First-principles data

According to r2SCAN+rVV10, a C atom (in C3H5O2; bonded to 3 H and C) of reacted EtCOOH (split into C3H5O2 (on Zr) and H (on O)) on bare monoclinic ZrO2(-111) (coverage 0.75 per nm²) (remark: other products may be lower) has a bond length C-H of 1.09 Å, a bond length C-C of 1.52 Å and a height above the adsorbate-free surface's top heavy atom of 2.9 Å.
At the r2SCAN+rVV10 level, a C atom (bonded to 3 H and Si; one of 2 alike) of intact adsorbed SiMe2(NMe2)2 on α-cristobalite SiO2(101) with 4.9 F per nm² (coverage 0.61 per nm²) shows a bond length C-H of 1.09 Å, a bond length C-Si of 1.86 Å and a height above the adsorbate-free surface's top heavy atom of 2.7 Å.